Crystal; Symmetry; Case; Theory; Remark; Result; lab value
InGa2AsSb2(11-20) slab; P3m1; 8.6 Å film; PBE+D3(BJ); -; CBM depth below vacuum 3.90 eV; -
LiLa4CuO8; Cmmm; F_i^{0} center, 28-atom cell; r2SCAN; -; "net magnetic moment of the simulation cell (spin only) 1 Bohr magnetons; maximum spin magnetic moment on a single atom 0.164 Bohr magnetons"; -
Tl2VCS; P-6m2; (11-20) surface, 6.9 Å film; PBEsol; doubtful; "density of states within about 0.2 eV of the Fermi energy 0.456 states/eV per atom; spin polarization near EF 56.92 %"; -
Ni2GeSi; P21; -; MACE-MPA-0 (machine-learned potential); without LO-TO splitting; highest Γ-point phonon frequency 339 1/cm; -
scheelite-type lead tungstate(001) slab; I41/a; 11.9 Å film; rev-vdW-DF2; -; theoretical energy band gap 3.02 eV; bulk PbWO4 (scheelite, I41/a): band gap = 3.9 eV
RuIrSi2(110) slab; P4/mmm; 14.8 Å film; r2SCAN; -; workfunction 4.86 eV; -
Pd6AlBBi; P-6; V_Pd^{0} center (10-fold site), 27-atom cell, from the pure elements; r2SCAN; -; defect formation enthalpy ΔHf 1.36 eV; -
Fe2Co4Ni; -; (100) surface slab, about 10 Å thick (on the ordered crystal's own axes), with Mn for the outermost Co; PBEsol; -; workfunction 4.34 eV; -
Bi5SbSeTe8; Cm; sheet, 1 layer; PBE+D3(BJ); -; cleaving energy 0.44 J/m^2; -
Sc2InN3; Immm; -; PBE; -; heat of formation -1.11 eV per atom; -
zinc-blende SiGe; F-43m; Ga_Si center, 6.25% Ga; PBEsol; -; "a 5.565 Å; average distance from the dopant site to its 4 nearest neighbors 2.434 Å; relative change in volume per atom 0.423 %"; -
In3P2Sb; C222; -; PET-OMAD-S+D3(BJ) (machine-learned potential); -; B0 60 GPa; -
hexagonal gallium telluride; -; 2D sheet, 3 layers; HSE06@PBE; -; IP 4.98 eV; GaTe (C2/m): ionisation energy = 4.95 eV
Ta5NbN6; P-62m; -; PBEsol; -; "elastic constant C33 707.4 GPa; elastic constant C44 201.0 GPa; isotropic Poisson ratio (VRH) 0.254; polycrystalline longitudinal elastic wave velocity vl 6.637 km s⁻¹; S-wave velocity of the polycrystalline material 3.813 km s⁻¹; Debye temperature from elastic constants 562.9 K"; -
InGa2Al2P5; R3m; -; PBEsol; -; "a 3.913 Å; length of lattice vector c 48.08 Å; ρ_calc 3.618 g/cm³; mean nearest-neighbour distance 2.374 Å; shortest nearest-neighbor distance 2.351 Å"; -
Cd3S2Se; P3m1; -; PBEsol; -; "theoretical largest Eg near the Fermi energy 0.529 eV; theoretical gap between the highest occupied and lowest unoccupied levels 0.529 eV"; -